Computed values

Within r2SCAN+SOC, orthorhombic PtSi2 (1 1 0) (Pnnm) (12.3-Å-thick slab) is found to have a surface energy of 1.41 J/m².

Within PBEsol+DMFT, a neutral Te vacancy in CsCrTe2 (R-3m) (28-atom cell) is found to have a largest lasting moment of a d shell in the paramagnet of 3.993 μB and a largest instantaneous moment of a d shell of 4.113 μB.

Within HSE, NaGaGeO4 (I-4) is found to have a lattice constant a of 5.092 Å and a lattice constant c of 7.845 Å.

A neutral Ti vacancy (site 1 of 2) in rhombohedral Ti2AlN (R3m) (simulation box of 28 atoms) was studied in HSE12, where its density of states within about 0.4 eV of the Fermi level equals 0.290 states/eV per atom.

Within SevenNet-0 (machine-learned potential), monoclinic AgHg2GaS2Se2 (Cm) is found to have a shear modulus (Hill average) of 7.56 GPa, a Young's modulus (Hill average) of 20.22 GPa, a Poisson's ratio (Hill average) of 0.338, a longitudinal speed of sound in a polycrystal of 2.239 km/s, a transverse speed of sound in a polycrystal of 1.109 km/s and an elastic Debye temperature of 123.5 K.

Within optPBE-vdW, rhombohedral La2Rh (R-3m) is found to have a computed band gap of 0.00 eV.

Within GGA-PBEsol, N on the S site in rhombohedral Pd3In2S2 (R-3m) (on 1 of 8 sublattice sites) is found to have a substitution energy of 2.34 eV.

Within GGA-PBEsol, orthorhombic Nb11W (0 0 1) (Immm) (9.8-Å-thick slab) is found to have a density of states within about 0.2 eV of the Fermi level of 1.250 states/eV per atom.

cubic Lu8CNO6 (Fm-3m) was studied in WC (remark: doubtful: it includes the strain energy of another functional's geometry), where its energy of mixing from Lu4NO3 and Lu4CO3 in the Pm-3m structure equals -3.595 meV/atom.

Within GGA-PBEsol, monoclinic InMnF3 (C2/m) (remark: not the ground state; doubtful: it relaxed to a cell whose proportions differ from the given one's by over 8%) is found to have a volume of 16.5 Å³ per atom.

Within r²SCAN, tetragonal NbPd2Al (P4/mmm) is found to have a lattice constant a of 2.863 Å and a lattice constant c of 7.360 Å.

A sheet of In3GaSe4 (Cm) (1 layer) was studied in HSE06+D3(BJ), where its computed smallest direct gap equals 2.469 eV.